Simulation summary

When PH3 on dehydrated amorphous SiO2 with strained, exposed Si and 1.4 free OH/nm² (molecular adsorption, coverage 0.69 nm⁻²) is calculated with ωB97M-V//r²SCAN+rVV10 (remark: the same calculation in r2SCAN+rVV10 missed its lab check; one small patch, and a learned potential made the glass; the surface is metastable, as it has a lower form), the adsorption energy (negative if bound) is -0.55 eV.